At the DFT-HSE06 level, a (100) slab of CdCu$_2$GeTe$_2$Se$_2$ [C2, monoclinic] (a half-occupied layer of Cu termination above TeSe, from the bulk band edges) shows an ionization potential (IP) of 5.0 eV.
At the r2SCAN with HSE06 band edges level, the V$_\text{H}$ defect in barium hydroxybromide [Pnma, orthorhombic] (growth conditions giving the lowest defect formation energy) shows an E$_{form}$ at the VBM (q = +1) of 0.53 eV, an E$_{form}$ at the VBM (q = 0) of 1.30 eV and an E$_{form}$ at the VBM (q = -1) of 3.51 eV.
According to DFT-r2SCAN, the (010) surface of Sr2AgAuO4 [C2/m] (ending in half a plane of Sr over O) has a surface energy per unit area of 1.2 J m-2.
At the DFT-r2SCAN level, a (100) slab of Cu$_2$Te$_2$O$_5$Cl$_2$ [P$\bar{4}$, tetragonal] (a half-occupied layer of O termination above Cl) shows a surface energy per unit area of 0.3 J m-2.